Simulation summary

When the (11$\bar{2}$0) surface of AlMgLa$_{3}$S$_{7}$ (space group No. 173) (terminated by La over LaS$_{2}$) is calculated with r2SCAN, the Δz of surface La (positive away from the slab center) is -0.39 Å.

When the (101) surface of Fe2Pd3Au (space group P4/mmm) (ending in FePd over PdAu) is calculated with r2SCAN, the Δz of surface Pd (positive away from the slab center) is -0.15 Å and the Δz of surface Fe (positive away from the slab center) is -0.28 Å.

We ran r2SCAN+rVV10 on the (1 0 0) surface of HfMgBa$_{2}$Se$_{5}$ (space group No. 36) (terminated by HfMgBa2Se5 over HfMgBa2Se5) and found that its Δz of surface Ba (positive away from the slab center) is -0.04 Å, its Δz of surface Hf (positive away from the slab center) is -0.82 Å and its Δz of surface Mg (positive away from the slab center) is -0.17 Å.

When the (0 1 $\bar{1}$) surface of RuP$_{3}$O$_{9}$ (space group No. 2) (terminated by O over P) is calculated with r2SCAN, the Δz of surface O (positive away from the slab center) is 0.08 Å.

We ran r2SCAN on the (0 0 1) surface of ScCuOSe (space group No. 129) (terminated by half a layer of Cu over Se) and found that its Δz of surface Cu (positive away from the slab center) is -1.15 Å.

We ran r2SCAN on the (0 0 1) surface of Fe$_{2}$LaSi$_{2}$ (space group No. 139) (terminated by half a layer of La over Si) and found that its Δz of surface La (positive away from the slab center) is -0.29 Å.

When the (0 0 1) surface of CuSrF$_{4}$ (space group No. 140) (terminated by half a layer of Cu over 2 F) is calculated with r2SCAN, the Δz of surface Cu (positive away from the slab center) is -0.98 Å.

When the (0 0 1) surface of PuRb$_{2}$O$_{2}$Cl$_{4}$ (space group No. 12) (terminated by Rb over O) is calculated with r2SCAN+rVV10, the Δz of surface Rb (positive away from the slab center) is -0.16 Å.

When the (10$\bar{1}$4) surface of Zr$_{5}$C$_{4}$ (space group No. 166) (terminated by Zr (out of ZrC) over C (out of ZrC), Zr (out of ZrC), C (out of ZrC) and Zr) is calculated with r2SCAN, the Δz of surface Zr (positive away from the slab center) is -1.03 Å.

When the (0001) surface of PdBaTe (space group No. 194) (terminated by half a layer of Ba over PdTe) is calculated with r2SCAN+rVV10 (remark: The ionisation energy lies outside the usual range, so it may be wrong), the Δz of surface Ba (positive away from the slab center) is -0.36 Å.

We ran r2SCAN on the (101) surface of Nb2C (space group Pnma) (ending in Nb over Nb and Nb) and found that its Δz of surface Nb (positive away from the slab center) is -0.16 Å.

We ran r2SCAN on the (0 1 0) surface of α-W$_{2}$La$_{2}$O$_{9}$ (terminated by W over 2 O) and found that its Δz of surface W (positive away from the slab center) is -0.28 Å.